First-principles data

10H-SiC (P3m1, trigonal) by r²SCAN (remark: signs depend on the cell's orientation) -> r33 (ionic) 0.68 pm/V